Computed values

Within CCSD(T)//ωB97X-D3(BJ), the gas-phase reaction MoOF4 + Si(OH)3(Si(OH)3) → MoO(Si(OH)3)F3 + SiF(OH)3 (second reactant: a molecular model of an oxygen vacancy, which is an Si-Si bond; surface modeled: silica) (remark: not checked against measurements) is found to have a heat of reaction ΔH at 298 K of -97.8 kJ/mol. the gas-phase reaction GaMe2(OiPr) + H2O → GaMe2(OH) + iPrOH was studied in ωB97M-V//PBE0-D3(BJ) (remark: not checked against measurements), where its heat of reaction at 298 K (ΔH, negative if exothermic) equals 2.2 kJ/mol, its Gibbs free energy change of the reaction at 298 K and 1 bar equals -6 kJ/mol, its Gibbs free energy change of the reaction at 500 K and 1 bar equals -14 kJ/mol and its Gibbs free energy change of the reaction at 700 K and 1 bar equals -22 kJ/mol. Within ωB97M-V//PBE0-D3(BJ), the gas-phase reaction Mo(OiPr)5 → Mo(OH)(OiPr)4 + propene (remark: not checked against measurements) is found to have a heat of reaction at 298 K (ΔH, negative if exothermic) of 67.6 kJ/mol, a Gibbs free energy change of the reaction at 298 K and 1 bar of 12 kJ/mol, a Gibbs free energy change of the reaction at 500 K and 1 bar of -27 kJ/mol and a Gibbs free energy change of the reaction at 700 K and 1 bar of -67 kJ/mol. the abstraction reaction AlCl3 + SiCl3 → AlCl2 + SiCl4 in the gas phase was studied in PW6B95-D3(BJ)//ωB97X-D3(BJ), where its heat of reaction ΔH at 298 K equals 26.3 kJ/mol. the gas-phase reaction AlBr2Cl → AlBr2 + Cl was studied in r²SCAN-D4//PBE0-D3(BJ) (remark: not checked against measurements), where its ΔH$_{rxn}$ at 298 K equals 466.5 kJ/mol. the gas-phase reaction Al(CH3O)I2 → Al(CH3O)I + I was studied in r²SCAN-D4//PBE0-D3(BJ) (remark: not checked against measurements), where its ΔH$_{rxn}$ at 298 K equals 321.5 kJ/mol. the Zn(CH$_{2}$)(CH$_{3}$) + H$_{2}$O abstraction channel of the gas-phase Zn(CH$_{3}$)$_{2}$ + OH reaction was studied in PW6B95-D3(BJ)//ωB97X-D3(BJ), where its heat of reaction ΔH at 298 K equals -67.7 kJ/mol. the gas-phase reaction SeH(OEt) → Se + EtOH was studied in ωB97M(2)//PBE0-D3(BJ) (remark: not checked against measurements), where its heat of reaction at 298 K (ΔH, negative if exothermic) equals 100.4 kJ/mol. Within PBE0-D3(BJ), the gas-phase reaction Mo(NMe2)5 → MoH(NMe2)4 + MeN=CH2 (remark: not checked against measurements) is found to have a heat of reaction at 298 K (ΔH, negative if exothermic) of 130.3 kJ/mol and a reaction entropy at 298 K and 1 bar of 198 J/(mol K). the gas-phase reaction Si(OCH3)3(CH2CH2CH3) + Si(O)(OSiH3)3 → Si(OCH3)3(CH2CH2CH2) + Si(OH)(OSiH3)3 (second reactant: a molecular model of a non-bridging oxygen, which is an Si-O radical; surface modeled: silica) was studied in r²SCAN-D4//ωB97X-D3(BJ) (remark: not checked against measurements), where its heat of reaction ΔH at 298 K equals -89.6 kJ/mol. the gas-phase reaction AlBr3 + HF → AlFBr2 + HBr was studied in PBE0-D3(BJ), where its heat of reaction at 298 K (ΔH, negative if exothermic) equals -14.9 kJ/mol and its reaction entropy at 298 K and 1 bar equals 13 J/(mol K). Within optB88-vdW//PBE0-D3(BJ), the gas-phase reaction CH3NCHC(CH2)OH → CH2NCHC(CH2)OH + H (remark: not checked against measurements) is found to have a ΔH$_{rxn}$ at 298 K of 335.4 kJ/mol. the gas-phase reaction Ru(acac)2(CO)2 → Ru(acac)(CO)2 + acac (acac: acetylacetonate) was studied in rev-vdW-DF2//PBE0-D3(BJ) (remark: not checked against measurements), where its ΔH$_{rxn}$ at 298 K equals 331.8 kJ/mol. Within ωB97M-V//ωB97X-D3(BJ), the gas-phase reaction Hf(CH3O)3Cp + SiH(OSiH3)3 → Hf(Si(OSiH3)3)(CH3O)2Cp + CH3OH (second reactant: a molecular model of a hydride; surface modeled: silica) (remark: not checked against measurements) is found to have a heat of reaction ΔH at 298 K of 145.9 kJ/mol, a reaction Gibbs free energy (T = 100 °C, p = 1 bar) of 157.9 kJ/mol, a reaction Gibbs free energy (T = 200 °C, p = 1 bar) of 160.7 kJ/mol, a reaction Gibbs free energy (T = 300 °C, p = 1 bar) of 163.5 kJ/mol and a reaction Gibbs free energy (T = 400 °C, p = 1 bar) of 166.2 kJ/mol. Within PW6B95-D3(BJ)//ωB97X-D3(BJ), the gas-phase oxidative addition of CH$_{3}$CH$_{2}$I to Ir(acac) to give Ir(C$_{2}$H$_{5}$)(acac)I (acac: acetylacetonate) (remark: the same calculation in ωB97M-V missed its lab check on transition metals' reaction enthalpies) is found to have a heat of reaction ΔH at 298 K of -345.1 kJ/mol. the gas-phase reaction Rh(CH2CHCH2)(CO)2 → Rh(CO)2 + CH2CHCH2 was studied in PBE0-D3(BJ) (remark: not checked against measurements), where its ΔH$_{rxn}$ at 298 K equals 311.3 kJ/mol and its reaction entropy at 298 K and 1 bar equals 193 J/(mol K). Within ωB97M-V//PBE0-D3(BJ), the gas-phase reaction Cu(acac) + H2O → Cu(OH) + Hacac (acac: acetylacetonato) (remark: not checked against measurements) is found to have a heat of reaction at 298 K (ΔH, negative if exothermic) of 111.6 kJ/mol, a Gibbs free energy change of the reaction at 298 K and 1 bar of 101 kJ/mol, a Gibbs free energy change of the reaction at 500 K and 1 bar of 94 kJ/mol and a Gibbs free energy change of the reaction at 700 K and 1 bar of 88 kJ/mol. Within CCSD(T)//ωB97X-D3(BJ), the gas-phase oxidative addition Ir(C2H4)Cp + HCl → IrH(C2H4)CpCl (remark: the same calculation in ωB97M-V missed its lab check on transition metals' reaction enthalpies) is found to have a heat of reaction ΔH at 298 K of -188.1 kJ/mol. Within ωB97M-V//ωB97X-D3(BJ), the gas-phase silylation Ir(Me-amd)(CO)2 + SiH4 → Ir(SiH3)(CO)2 + HMe-amd (HMe-amd: N,N'-dimethylacetamidine, Me-amd: N,N'-dimethylacetamidinate) (remark: not checked against measurements) is found to have a heat of reaction ΔH at 298 K of 114.0 kJ/mol, a reaction Gibbs free energy (T = 100 °C, p = 1 bar) of 96.3 kJ/mol, a reaction Gibbs free energy (T = 200 °C, p = 1 bar) of 90.5 kJ/mol, a reaction Gibbs free energy (T = 300 °C, p = 1 bar) of 84.4 kJ/mol and a reaction Gibbs free energy (T = 400 °C, p = 1 bar) of 78.2 kJ/mol. Within rev-vdW-DF2//PBE0-D3(BJ), the gas-phase reaction AlH(CH3)Br → Al(CH3)Br + H (remark: not checked against measurements) is found to have a ΔH$_{rxn}$ at 298 K of 337.2 kJ/mol. Within r²SCAN-D4//ωB97X-D3(BJ), the gas-phase reaction Mo(N(CH3)2)4 + cyclo[CH2SiH2CH2SiH2] → Mo(CH2SiH2CH2SiH2N(CH3)2)(N(CH3)2)3 (second reactant: a molecular model of a carbosilane ring of two Si; surface modeled: a low-k organosilicate) (remark: not checked against measurements) is found to have a heat of reaction ΔH at 298 K of -56.4 kJ/mol. Within PBE0-D3(BJ)//ωB97X-D3(BJ), the gas-phase ligand-exchange reaction TiI4 + Al(C2H5)3 → Ti(C2H5)I3 + Al(C2H5)2I (remark: not checked against measurements) is found to have a heat of reaction ΔH at 298 K of -22.5 kJ/mol. Within r²SCAN-D4//ωB97X-D3(BJ), the gas-phase reaction HfI4 + SiH3OSiOSiH3 → Hf(SiI(OSiH3)2)I3 (second reactant: a molecular model of a twofold Si, which is a silylene; surface modeled: silica) (remark: not checked against measurements; the new group bends back onto the metal, which a surface may not allow; the bond is only partly broken in the product) is found to have a heat of reaction ΔH at 298 K of -66.9 kJ/mol. the insertion channel of the gas-phase SiF$_{2}$ + AlH(CH$_{3}$)$_{2}$ reaction leading to AlH(SiF$_{2}$CH$_{3}$)(CH$_{3}$) was studied in PBE0-D3(BJ)//ωB97X-D3(BJ), where its heat of reaction ΔH at 298 K equals -146.9 kJ/mol. the gas-phase reaction Te(OtBu)2 → Te(OH)(OtBu) + Me2C=CH2 was studied in PBE0-D3(BJ) (remark: not checked against measurements), where its heat of reaction at 298 K (ΔH, negative if exothermic) equals 73.4 kJ/mol and its reaction entropy at 298 K and 1 bar equals 196 J/(mol K). Within optB88-vdW//PBE0-D3(BJ), the gas-phase reaction Al(CH3)2Cl → Al(CH3) + CH3Cl (remark: not checked against measurements) is found to have a ΔH$_{rxn}$ at 298 K of 331.1 kJ/mol. the gas-phase reaction AlH2(hfac) → AlH(hfac) + H (hfac: hexafluoroacetylacetonate) was studied in r²SCAN-D4//PBE0-D3(BJ) (remark: not checked against measurements), where its ΔH$_{rxn}$ at 298 K equals 261.2 kJ/mol. Within r²SCAN-D4//ωB97X-D3(BJ), the gas-phase oxidative addition WCp2 + NH3 → WH(NH2)Cp2 (remark: the same calculation in ωB97M-V missed its lab check on transition metals' reaction enthalpies; strong spin-orbit coupling is left out) is found to have a heat of reaction ΔH at 298 K of -111.3 kJ/mol. Within rev-vdW-DF2//PBE0-D3(BJ), the gas-phase reaction Ir(EtCp)(chd) → Ir(chd) + EtCp (chd: 1,3-cyclohexadiene) (remark: not checked against measurements) is found to have a ΔH$_{rxn}$ at 298 K of 487.7 kJ/mol. the gas-phase reaction ZnH(tBu) → ZnH2 + Me2C=CH2 was studied in r²SCAN-D4//PBE0-D3(BJ) (remark: not checked against measurements), where its heat of reaction at 298 K (ΔH, negative if exothermic) equals 73.1 kJ/mol. Within r²SCAN-D4//PBE0-D3(BJ), the gas-phase reaction Zn(NMe2)2 + H2S → Zn(NMe2)(SH) + HNMe2 (remark: not checked against measurements) is found to have a heat of reaction at 298 K (ΔH, negative if exothermic) of -81.9 kJ/mol. Within ωB97M(2)//PBE0-D3(BJ), the gas-phase reaction W(NEtMe)5 → W(NHMe)(NEtMe)4 + C2H4 (remark: not checked against measurements) is found to have a heat of reaction at 298 K (ΔH, negative if exothermic) of 73.4 kJ/mol.